[r2SCAN+rVV10] vacuum-separated ZrO2 (001) slab containing 6 cation planes and constructed from the antipolar orthorhombic structure (space group Pbca), indexed on a 10.1 × 5.3 × 5.1 Å cell, bare, doped with 1 La for Zr and 1 interstitial H per 53 Å² cell, dopants in the second cation layer (remark: not checked against measurements): dopant-induced mean bond-vector change of cation layer 1 (layers counted from the face near the dopants) = 0.65 Å, dopant-induced mean bond-vector change of cation layer 2 (layers counted from the face near the dopants) = 0.49 Å, dopant-induced mean bond-vector change of cation layer 3 (layers counted from the face near the dopants) = 0.10 Å, dopant-induced mean bond-vector change of cation layer 4 (layers counted from the face near the dopants) = 0.04 Å, dopant-induced mean bond-vector change of cation layer 5 (layers counted from the face near the dopants) = 0.02 Å, dopant-induced mean bond-vector change of cation layer 6 (layers counted from the face near the dopants) = 0.01 Å
[LAK on r2SCAN geometries] amorphous InGaZnO_x (In/Ga/Zn molar ratio 5/1/6), In atom (neighbours O at 2.05, 2.11, 2.12, 2.22 and 2.26 Å; nearest metal Zn at 3.01 Å; 2.66 Å from the defect) at interstitial H (charge +1; as a hydroxyl; nearest metals Ga at 2.6 Å, In at 2.7 Å, In at 2.8 Å, In at 2.9 Å and Zn at 3.3 Å) (remark: such values missed their lab check, which had only other elements; a learned potential made the glass): QCC C_Q for In-115 = -219 MHz, quadrupole asymmetry parameter η = 0.60
[PBEsol] amorphous SiO2 with 4.1 OH per nm², band of the torsion of CH3 bonded to C (one mode per cell) at the reacting site after the step O-H* + SiMe3(NEt2) → O-SiMe2(NEt2)* + CH4, 1.5 nm² cell (remark: not checked against measurements; one small patch, and a learned potential made the glass; the product may have lower forms; less sure, as it couples to atoms that were held): infrared band strength per cell for out-of-plane polarisation = 0.7 km/mol
[r2SCAN+rVV10] p(2×2) asymmetric-dimer reconstruction of clean Si(100), N atom (in C6H18N3Ti; bonded to 2 C and Ti; one of 2 alike) of the adsorbed product of the step Ti(NMe2)4 → Ti(NMe2)3* + NMe2*, coverage 0.85 per nm² (remark: the product may have lower forms): shortest N–C bond = 1.44 Å, longest N–C bond length = 1.45 Å, nitrogen–titanium bond length = 1.88 Å, Δz above the uppermost heavy atom of the adsorbate-free surface = 3.2 Å
[PBEsol ΔSCF on r2SCAN+rVV10 geometries] uncovered (111) face of iridium, N atom (in C6H18N3Ti; bonded to 2 C and Ti) of the adsorbed product of the step Ti(NMe2)4 → Ti(NMe2)3* + NMe2*, coverage 0.98 per nm² (remark: its lab check passed, but had no case like this; the product may have lower forms; the hole is probably overscreened in this small cell): EB(N 1s) (EF = 0, calibrated to one experimental line) = 397.94 eV
[HSE06 on r2SCAN geometries] amorphous Ga-Zn oxide (Ga:Zn = 1:2), Ga atom (bonded to 5 O; to 4 O without the defect; 3.19 Å from the defect) at an O vacancy (charge 0; the missing O was bonded to 1 Ga and 3 Zn; nearest metals Zn at 1.4 Å, Zn at 1.8 Å, Zn at 1.8 Å, Ga at 3.2 Å and Zn at 3.2 Å) (remark: such values missed their lab check; a learned potential made the glass; includes a lasting rearrangement of the glass): quadrupole interaction constant C_Q of the ⁷¹Ga nucleus = 26.6 MHz
[HSE06] interstitial H near the interface of SiO2 on Si0.5Ge0.5(001) strained to Si, 0.6 Å into the amorphous SiO2 from interface 1, bonded to 2 Si at charge +1, bonded to 1 Si at charge -1 (remark: one site in one model; its rebonding leaves an atom further out short of a bond): M_tot (spin) for charge state -1 = 0.00 μB, closest-neighbor bond length of the H atom, to Si, charge state -1 = 1.504 Å, IAO-based partial atomic charge on H at total charge -1 = -0.14 e
[transition-state theory on RPBE with r2SCAN+rVV10's prefactor] Bi adatom on bare NiAl(110) (remark: the same calculation in r2SCAN+rVV10 missed its lab check on barriers): Γ_hop per path in the second easiest direction at 25 °C = 11000 s⁻¹, Γ_hop per path in the second easiest direction at 100 °C = 460000 s⁻¹, Γ_hop per path in the second easiest direction at 250 °C = 3.2e+07 s⁻¹, Γ_hop per path in the second easiest direction at 400 °C = 3.3e+08 s⁻¹